DFT results

[HSE12s+SOC] wolframite-type scandium tantalate [No. 13], uniaxial [010] strain of -2%: computed smallest direct gap = 6.200 eV, energy relative to the unstrained cell = 2.802 meV/atom, uniaxial stress, positive in tension = -3.903 GPa
[MACE-MPA-0 (machine-learned potential)] Li2BaHfO4 [No. 121]: bulk modulus = 64 GPa
[r²SCAN+SOC] TiNbCu3Al [No. 38]: density of states within about 0.2 eV of the Fermi level = 0.731 states/eV per atom
[Stillinger-Weber (force field)] Cd4Zn3S6Se [No. 160], +0.5% biaxial strain parallel to (0001): lowest optical phonon at the zone centre (negative if imaginary) = 35.30 cm⁻¹
[GGA-PBEsol] ordered AlP0.4As0.6 [No. 160]: formation energy = -0.49 eV/atom
[HSEsol] Ga4AlPAs4 [No. 160]: computed band gap = 1.49 eV
[PBEsol+D3(BJ)] AgSnF6 [No. 2], +1.5% biaxial strain parallel to (001): density of states within about 0.2 eV of the Fermi level = 0.650 states/eV per atom
[GGA-PBEsol] TaNbRu [No. 107]: formation energy = -0.22 eV/atom
[PET-MAD-S 1.6 (machine-learned potential)] LiCuHgPbTe4 [No. 82]: volume = 32.5 Å³/atom
[LDA] CdAg [No. 141]: computed band gap = 0.00 eV [measured: CdAg (Pm-3m): band gap 0 eV (metallic, no gap)]
[SCAN] LiNbO3-type MgTiO3 [R3c]: computed smallest direct gap = 4.032 eV [measured: MgTiO3 (geikielite, R-3): band gap 3.7 eV]
[BEEF-vdW] GaAl2BAs4 [No. 25]: formation energy = -0.21 eV/atom
[r²SCAN] Cr3SnGe2 [No. 191]: volume = 15.8 Å³/atom
[GGA-PBEsol] Na2HgSiS3Se [No. 8]: elastic Debye temperature = 205.3 K
[GGA-PBEsol] LaAl2Si2 [No. 164], (0001)-plane biaxial strain: +3%, cell clamped out of plane (remark: without LO-TO splitting): highest zone-center phonon = 330 cm-1
[HSE] LiNbS3 [No. 38]: computed band gap = 0.79 eV